HSE06 run on YCuGa (C2/m) finished: lowest optical phonon at the zone centre (negative if imaginary) = 75.30 cm⁻¹
PET-OMat-S (machine-learned potential) run on VFeCoAu (Pmmm) finished: lowest optical phonon at the zone centre (negative if imaginary) = 81.21 cm⁻¹